Q: What does HSE06 give for Cs3Ag3AsP (space group R3m)?
A: The elastic Debye temperature θ<sub>D</sub> is 121.4 K.

Q: What does r2SCAN give for MgMnZn4Se6 (space group P-6)?
A: The ΔE<sub>f</sub> is -0.80 eV per atom.